{"formula": "wurtzite AlN", "sg": "P63mc", "case": "Be on Al's site next to a vacancy of N, charge -1, spin 1/2, about Cs symmetry, nucleus: Al with 3 N at 1.92 to 1.96 Å, 2.98 Å from the atom with the most spin, mean of 2 alike", "xc": "DD-PBE0 on HSE06 geometries", "remark": "the sign means little, as η is near 1", "quadrupole coupling eQVzz/h of ²⁷Al [MHz]": 5.10}
{"formula": "cubic Ge", "sg": "Fd-3m", "case": "Ge-site Cu at a perfect (undissociated) screw dislocation, Burgers vector 1/2⟨110⟩, line along ⟨110⟩, core structure: glide set, reconstructed with a double period, one defect per 16.1 Å of line", "xc": "DFT (r2SCAN)", "remark": "this method missed its lab check in Si", "binding energy to the dislocation (positive if they attract, Fermi level 0.05 eV above the valence band) [eV]": 1.00, "binding energy to the dislocation (positive if they attract, Fermi level 0.15 eV above the valence band) [eV]": 0.99}
{"formula": "tetragonal Ta4N5", "sg": "I4/m", "case": "Ru in solid solution, chemical potentials bounded by the elemental phases or spontaneous vacancy formation, competing compounds not considered", "xc": "DFT (r2SCAN)", "remark": "not checked against measurements; this route is in doubt", "equilibrium activation energy of diffusion as an interstitial, from its most stable site (Ta-rich) [eV]": 5.83, "equilibrium activation energy of diffusion as an interstitial, from its most stable site (N-rich) [eV]": 5.85}
{"formula": "N/Si(100), coverage 10.2 N nm⁻², adsorbed on the clean p(2×2) buckled-dimer reconstruction", "case": "periodic surface cell, 1.18 nm² in area", "xc": "r²SCAN+rVV10", "remark": "a rebuilt layer, which a real surface needn't reach; from a provisional projection", "mean N-Si ICOHP (added N bonded to 3 Si, with at least one of those over 0.6 Å above it) [eV]": -7.40, "mean N-Si bond order ICOBI (added N bonded to 3 Si, with at least one of those over 0.6 Å above it)": 0.79}
{"formula": "O vacancy decorated with 2 H atoms near the (001) interface of monoclinic HfO2 on amorphous SiO2", "case": "0.2 Å from interface 1, on the monoclinic HfO2 side", "xc": "hybrid DFT (HSE06)", "remark": "one site in one model; a nearby site is lower; a lower state of another sort isn't counted; includes a wider rearrangement of the stack; this method missed its lab check", "transition level above valence band of monoclinic HfO2 (+2/0) [eV]": 3.56}
{"formula": "(V_N + F) near the interface of polar-oriented Al0.25Ga0.75N with overlying Si3N4", "case": "Al0.25Ga0.75N side of interface 1 with Si3N4 (Al0.25Ga0.75N(0001), metal polarity), distance 3.9 Å", "xc": "HISS", "remark": "one site in one model; a metastable level in HSE06; the same calculation in HSE06 missed its lab check", "transition level above valence band of Al0.25Ga0.75N (+2/+1) [eV]": 3.34, "transition level above valence band of Al0.25Ga0.75N (+1/0) [eV]": 2.98}
{"formula": "pristine Ta(110)", "case": "Al atom (in C5H12AlO; bonded to O and 2 C, and to 2 Ta of the surface) of reacted AlMe2(OiPr) (split into C5H12AlO (on Ta) and H (on Ta)), surface concentration Γ = 0.81 nm⁻²", "xc": "RPBE ΔSCF on r²SCAN+rVV10 geometries", "remark": "its lab check passed, but had no case like this; its calibration, in a metal, may not carry over; other products may be lower", "core-level Al 2p3/2 binding energy (from the Fermi level, calibrated to one measured line) [eV]": 72.90}
{"formula": "zinc-blende GaAs", "sg": "F-43m", "case": "interstitial Al, charge +1", "xc": "PBEsol (partly with r²SCAN force constants) + T-matrix", "remark": "not checked against measurements; the defect's scattering is probably a little low; a charged defect's resonance can depend on the cell's size", "lowest resonant phonon-scattering frequency (sharp or broad, from the scattering phase shifts) [THz]": 3.6}
{"formula": "cubic W", "sg": "Im-3m", "case": "step kink (step edge ∥ [1-11]) on the (110) surface, kinked (15 10 -3) surface without reconstruction, kink separation 10.0 Å, terraces of width 8.8 Å, 9-coordinate tungsten atom counting bonds up to 3.28 Å", "xc": "DFT (PBEsol)", "outward displacement from the bulk site (normal to the vicinal surface) [Å]": -0.15, "mean change in its bond lengths from the bulk [%]": -2.0, "centre of its occupied d states (relative to the Fermi level) [eV]": -2.28}
{"formula": "clean NiAl(110)", "case": "ordered monolayer of the phosphonic acid C18H39O3P (R-PO(OH)2 → RPO3H* + ½ H2, R = octadecyl), 3.46 molecules per square nanometre, with 2 in the computational cell", "xc": "rev-vdW-DF2", "number of gauche bonds in the tails [per cell]": 0, "mean number of bonds to the surface [per molecule]": 2, "mean bond length from the molecule's O to the surface's Al [Å]": 1.90}
{"formula": "the reaction Ti(N(CH3)2)3(Cp)* → Ti(cyclo[CCHCHCHCH])(N(CH3)2)3* + H* on Si-terminated C54-TiSi2(111)", "xc": "r²SCAN+rVV10//rev-vdW-DF2", "remark": "the same calculation in rev-vdW-DF2 missed its lab check", "activation barrier from the adsorbed reactant [eV]": 1.11, "energy of the transition state relative to the gas-phase reactant [eV]": -0.25}
{"formula": "the reaction CH3OH* → CH2OH* + H* on Ru(10-15) precovered with 5.9 C2H5 per nm²", "case": "1.35 nm² cell", "xc": "harmonic transition-state theory on r²SCAN+rVV10//rev-vdW-DF2", "remark": "the same calculation in rev-vdW-DF2 missed its lab check on clean surfaces' barriers; the layer has a lower arrangement that the search missed; the barrier may be too high, as the path starts above the reactants' lowest state; the layer rearranges into a higher form than its reference, and a lower one may exist; the search may have missed a lower arrangement of the layer", "log10 of the forward rate constant in s⁻¹ (200 °C)": 2.2, "log10 of the forward rate constant in s⁻¹ (300 °C)": 4.0, "log10 of the forward rate constant in s⁻¹ (400 °C)": 5.2, "log10 of the reaction probability per collision from the gas (300 °C, if the layer doesn't block it)": -7.0}
{"formula": "Sc/H co-doped ZrO2 (antipolar o-phase, Pbca, 3.12% Sc on cation sites, 1.56% H on anion sites)", "case": "fully relaxed, single Zr31ScO63H SQS", "xc": "DFT (r2SCAN)", "remark": "not checked against measurements", "energy relative to the polar Pca21 phase [meV per formula unit]": -8.8}
{"formula": "reaction Mo((CH3)3CN)2(N(CH3)2)* → Mo((CH3)3CN)(N(CH3)2)* + (CH3)3CN* on Mo/Si-terminated tetragonal MoSi2(110)", "xc": "rev-vdW-DF2", "remark": "this method puts whole depositions too far uphill", "reaction energy (each species adsorbed separately) [eV]": -0.82}
{"formula": "amorphous In-Ga-Zn oxide (In:Ga:Zn = 2:1:2)", "case": "O atom (bonded to 1 In and 3 Zn; 3.05 Å from the defect) at interstitial H (charge +1; as a hydroxyl; nearest metals Zn at 2.3 Å, Ga at 2.5 Å, Zn at 2.5 Å, In at 2.7 Å and Ga at 2.9 Å)", "xc": "DFT (r2SCAN)", "remark": "not checked against measurements; a learned potential made the glass; without the cell's charged background, about 0.2 eV higher per unit of positive charge; with the core hole its sign may differ", "initial-state O 1s binding-energy shift (relative to its element's mean in the defect-free film) [eV]": -0.53, "initial-state O 1s binding-energy shift (relative to the same atom without the defect) [eV]": -0.10}
{"formula": "amorphous In-Ga-Zn-O (In:Ga:Zn = 1:4:1)", "case": "Ga atom (bonded to 5 O; to 6 O without the defect; 3.79 Å from the defect) at an O vacancy holding one H (charge +1; as H on metal; the missing O was bonded to 1 In, 1 Ga and 1 Zn; nearest metals Ga at 1.9 Å, In at 2.2 Å, Zn at 2.2 Å, Ga at 3.4 Å and Ga at 3.6 Å)", "xc": "DFT (r2SCAN)", "remark": "such values missed their lab check; a learned potential made the glass", "quadrupole coupling C_Q of ⁷¹Ga [MHz]": -20.6, "field-gradient asymmetry η": 0.48}
{"formula": "reaction Zr(CH3CH(CH2)CH3)CpCl2* → Zr(CH3C(CH2)CH3)CpCl2* + H* on Al-terminated D023-ZrAl3(110)", "xc": "harmonic transition-state theory on RPBE//rev-vdW-DF2", "remark": "the barrier may be too low, as DFT didn't follow the whole path", "log10 of the forward rate constant in s⁻¹ (200 °C)": 9.4, "log10 of the forward rate constant in s⁻¹ (300 °C)": 10.0, "log10 of the forward rate constant in s⁻¹ (400 °C)": 10.4}
{"formula": "the second transition state in the aqueous cleavage of the Si-N bond of SiF2-NH in the ring SiF2NH(SiH2NH)3 (a cluster model of silicon nitride) by water (helped by H3PO4)", "case": "3 further explicit waters, etchant at 1 mol/L, associative path; at this point: H transfer", "xc": "ωB97M-V/SMD//B3LYP-D4", "Si-N Wiberg bond order (bond to the leaving group)": 0.63, "intrinsic atomic orbital charge on the central Si [e]": 1.88, "intrinsic atomic orbital charge on the leaving N [e]": -1.11}
{"formula": "stibnite Sb2S3", "sg": "Pnma", "case": "Sn on S's site, on the 4c site with 3 Sb neighbours at a mean 2.75 Å", "xc": "r²SCAN+rVV10", "distance from the Sn atom to its nearest neighbour, S (charge +6) [Å]": 2.46, "displacement of the Sn atom from the lattice site (charge +6) [Å]": 0.75, "distance from the Sn atom to its nearest neighbour, S (charge +4) [Å]": 2.55, "displacement of the Sn atom from the lattice site (charge +4) [Å]": 1.55, "distance from the Sn atom to its nearest neighbour, S (charge +2) [Å]": 2.50, "displacement of the Sn atom from the lattice site (charge +2) [Å]": 1.40}
{"formula": "alpha-Al2O3", "sg": "R-3c", "case": "Sc on Al's site, net spin 0 μB at charge 0 and 1 μB at charge -1", "xc": "DD-r²SCAN", "remark": "such values missed their lab check", "emission width at 0 K (hole capture at charge -1) [eV]": 0.77}
{"formula": "reaction NiCp(NO)(g) + 2 SiH4(g) → NiSi2(s) + 1/2 CpH(g) + 5/4 C2H4(g) + NH3(g) + H2O(g)", "xc": "RPBE//rev-vdW-DF2", "remark": "this method missed its lab check, putting depositions too far uphill", "electronic reaction energy [eV]": -4.27, "reaction free energy with each gas at 1 bar (200 °C) [eV]": -4.28, "reaction free energy with each gas at 1 bar (300 °C) [eV]": -4.39, "reaction free energy with each gas at 1 bar (400 °C) [eV]": -4.50}
{"formula": "tetragonal SrTiO3", "sg": "I4/mcm", "case": "Pd on Ti's site, net spin 0 μB at charge 0 and 1 μB at charge -1", "xc": "HISS + one-dimensional multiphonon theory with HSE06 coupling", "remark": "depends on the cell's size; may include a distortion of the host itself; other routes probably dominate; such values missed their lab check badly, and real capture can be far faster", "direct multiphonon capture cross-section at 300 K (hole capture at charge -1) [cm²]": 1.4e-19}
{"formula": "am-Ga2O3", "case": "O atom (bonded to 3 Ga; 2.98 Å from the defect) at interstitial H (charge -1; as a hydroxyl; nearest metals Ga at 2.4 Å, Ga at 2.6 Å, Ga at 2.8 Å, Ga at 2.8 Å and Ga at 2.9 Å)", "xc": "DFT (r2SCAN)", "remark": "not checked against measurements; a learned potential made the glass; metals trap two of the electrons; without the cell's charged background, about 0.2 eV higher per unit of positive charge; with the core hole its sign may differ", "initial-state O 1s binding-energy shift (relative to its element's mean in the defect-free film) [eV]": -0.16, "initial-state O 1s binding-energy shift (relative to the same atom without the defect) [eV]": -0.18}
{"formula": "NH2/NH-terminated β-Si3N4(0001) (6.0 and 6.0 nm⁻², respectively)", "case": "reaction N-TaCl4* + N2H4 → N-TaCl3(NHNH2)* + HCl (co-reactant's ligand exchange; following N-H* + TaCl5 → N-TaCl4* + HCl; the grafted Ta is bonded to one N of the surface; one surface proton has also moved), simulation box cross-sectional area: 1.50 nm2", "xc": "transition-state theory on rev-vdW-DF2//r²SCAN+rVV10", "remark": "r2SCAN+rVV10 missed its lab check on barriers; a higher saddle may lie on the way; other bonds change too; the products lie above the transition state", "log10 of the rate constant of crossing the barrier in s⁻¹ (from the adsorbed state, 400 °C)": 2.9}
{"formula": "N vacancy with added 2 H near the interface of pseudomorphic Al0.25Ga0.75N on GaN(0001)", "case": "1.0 Å into the Al0.25Ga0.75N from interface 1, the Ga face, (0001), of GaN against Al0.25Ga0.75N", "xc": "HISS", "remark": "one site in one model; not checked against measurements", "binding energy (positive if bound) relative to 2 free H atoms (Fermi level at mid-gap of GaN) [eV]": 4.31, "binding energy (positive if bound) relative to 2 free H atoms (Fermi level at the CBM of GaN) [eV]": 3.97}
{"formula": "amorphous Ga-Zn oxide (Ga:Zn = 1:2)", "case": "Zn atom (bonded to 4 O; to 5 O without the defect; 2.28 Å from the defect) at an O vacancy (charge +2; the missing O was bonded to 1 Ga and 3 Zn; nearest metals Zn at 2.1 Å, Zn at 2.3 Å, Zn at 2.5 Å, Ga at 3.1 Å and Zn at 3.3 Å)", "xc": "HSE06 on r²SCAN geometries", "remark": "such values missed their lab check; a learned potential made the glass; includes a lasting rearrangement of the glass", "quadrupole coupling C_Q of ⁶⁷Zn [MHz]": 18.4}
{"formula": "HfZrO4", "sg": "Pc", "case": "Al on Hf's site next to Ta on Hf's site, polar orthorhombic phase, Hf and Zr in alternate (001) planes, charge -1, spin 1/2, about C1 symmetry, nucleus: Ta with 7 O at 1.97 to 2.34 Å, part of the defect and with the most spin", "xc": "PBEsol on HSE06 geometries", "remark": "transition-metal guests' couplings missed their lab check; much of the isotropic part may be the PAW potential's error; the PAW potential made test molecules' isotropic parts too large; the orbital term is left out, and may be large; the isotropic part lacks core polarization", "isotropic ¹⁸¹Ta hyperfine coupling a [MHz]": -241}
{"formula": "aqueous oxidation of the Si-P bond of SiH2(OH)-PH2 (a cluster model of phosphorus-doped silicon) by H2O2 with F⁻", "case": "multi-step oxidation pathway, 3 extra explicit waters, 1 mol L⁻¹ pre-associated etchant", "xc": "ωB97M-V/C-PCM//B3LYP-D4", "remark": "this method missed its lab check", "Gibbs energy of the reactant complex relative to the separated reactants (25 °C) [kJ/mol]": 13.6, "Gibbs energy of the first transition state relative to the separated reactants (Si-O forms and H transfer, 25 °C) [kJ/mol]": 48.0, "Gibbs energy of the intermediate relative to the separated reactants (adduct, 25 °C) [kJ/mol]": 43.8, "Gibbs energy of the second transition state relative to the separated reactants (P-O forms, Si-P breaks, O-O breaks and 2 H transfers, 25 °C) [kJ/mol]": 75.3, "Gibbs energy of the product complex relative to the separated reactants (25 °C) [kJ/mol]": -402.1}
{"formula": "the gas-phase dissociative electron attachment e⁻ + TiCl3(hfac) → TiCl2(hfac) + Cl⁻", "case": "hfac: hexafluoroacetylacetonato", "xc": "r²SCAN-D4//ωB97X-D3(BJ)", "remark": "not checked against measurements", "thermochemical threshold energy at 0 K [eV]": -0.47}
{"formula": "Co(tmeda)Cl2 adsorbed on Si-terminated CoSi2(111) precovered with 8.1 Cl per nm²", "case": "1.49 nm² cell, tmeda: tetramethylethylenediamine", "xc": "RPBE//rev-vdW-DF2", "remark": "the same calculation in rev-vdW-DF2 missed its lab check on clean surfaces; the surface itself rearranges; an adsorbed state may be short-lived; the clean surface was searched harder than the layer; it binds differently on the clean surface", "change in adsorption energy from the clean surface (positive if weaker) [eV]": 0.17}
{"formula": "decomposition HCOOH* → HCO* + OH* at 1.9 (Cp) nm⁻² precoverage on Ir(111)", "case": "slab area 1.61 × 10⁻¹⁴ cm² per cell", "xc": "harmonic transition-state theory on rev-vdW-DF2", "remark": "this method missed its lab check on clean surfaces' barriers; the layer has a lower arrangement that the search missed; any barrier to entering the layer is left out", "log10 of the reaction probability per collision from the gas (300 °C, if the layer doesn't block it)": -2.3}
{"formula": "Ag", "sg": "Fm-3m", "case": "free-standing 1.19 nm thick (111) film, 5 atomic layers, with 6.9 Cl atoms/nm² adsorbed in an ordered layer on the top face, 300 K, current along [10-1]", "xc": "RPBE on rescaled r²SCAN geometries", "remark": "not checked against measurements; the adsorbed atoms are so close that they probably repel and overlap", "ballistic conductance per width [G₀/nm]": 9.90, "ballistic conductance per cross-sectional area [×10¹⁵ S/m²]": 0.631, "ratio to the bulk's ballistic conductance per area": 0.728, "ratio to the bulk's conductivity (at the same constant relaxation time)": 0.550, "ratio to the clean film's ballistic conductance (along the same crystal direction)": 0.710}